First-principles data

When BaSiH$_{2}$ (space group Pnma, orthorhombic) is calculated with DFT (r2SCAN), the density is 3.80 g/cm³, the energy above competing phases is 27 meV/atom and the cohesive energy is 3.29 eV/atom.
When (S$_{6}$)(NH$_{3}$) (space group P1, triclinic) is calculated with rev-vdW-DF2, the density is 1.96 g/cm³ and the energy above competing phases is 72 meV/atom.
When KRu(PO4)2 (space group C2/m) is calculated with DFT (r2SCAN), the density is 3.29 g/cm³, the energy above competing phases is -4 meV/atom and the cohesive energy is 5.05 eV/atom.
When WRhB3 (space group P63mc) is calculated with DFT (r2SCAN), the density is 10.69 g/cm³, the energy above competing phases is 165 meV/atom, the cohesive energy is 6.61 eV/atom and the states at Fermi level is 0.30 per eV per atom.